We ran HISS on the (101) surface of La2Zr2O5Te2 (I4/mmm, No. 139) (4.1 Å thick film) and found that its ionization potential (IP) is 4.6 eV.
When a (001)-oriented slab of Ta4Au (film thickness ~11 Å, {110}-oriented with respect to the parent cubic axes, V in place of the outermost Ta) is calculated with mBEEF, the D(E) averaged from about 0.2 eV below to about 0.2 eV above E_F is 1.402 states/eV per atom.
When Pt4Zn3Ga (I4/mmm, No. 139) is calculated with PET-OMat-S (machine-learned potential), the formation energy from the elements is -0.6 eV atom⁻¹.
When YInSe3 (R3m, No. 160) is calculated with r2SCAN+D3(BJ), the hole effective mass (harmonic mean over directions) is 0.554 mₑ.
When Ni4Al2Si5Ge (P1, No. 1) is calculated with SevenNet-l3i5 (machine-learned potential), the polycrystalline transverse sound velocity is 2.880 km s⁻¹ and the Debye temperature from elastic constants is 405.9 K.
When a neutral La vacancy (site 2 of 3) in La3LuO6 (Pm) (30-atom cell) is calculated with optB86b-vdW, the calculated largest spacing between adjacent energy levels near the Fermi level is 3.016 eV and the calculated electronic gap between occupied and empty levels is 0.057 eV.
We ran HSE06 hybrid DFT on the Fe(Mn) defect in MnGa2O4 (I-4, No. 82) (sublattice concentration 1/5) and found that its calculated electronic gap between occupied and empty levels is 1.616 eV, its total spin moment m_s of the cell is 24 μ_B and its max. atomic spin moment m_s is 4.298 μ_B.
When the (110) surface of Hf2NbAg (P4/mmm, No. 123) (9.5 Å thick film) is calculated with HISS, the calculated band gap is 0.0 eV.
When InGa3Se4 (P63mc) is calculated with rVV10, the calculated electronic gap between occupied and empty levels is 0.146 eV.
We ran DFT (PBEsol) on the C(N) defect (next to 6 Sc) in ordered Sc0.75In0.25N (Pm-3m, No. 221) (doped with 12.5% carbon) and found that its a is 4.542 Å, its mean distance between the dopant and its 6 nearest neighbours is 2.280 Å and its relative variation of the volume per atom is 1.184 %.
We ran HSE12s on the Ge(Ti) defect in HfZrTi2N4 (P4/mmm, No. 123) (sublattice concentration 1/8) and found that its D(E) averaged from about 0.4 eV below to about 0.4 eV above E_F is 0.318 states/eV per atom.
We ran DFT (PBEsol) on a (010)-oriented slab of Ta2NbP (thickness t ≈ 14 Å (ordered-cell indices), V substitution at the outermost Nb sites) and found that its electron work function is 4.6 eV.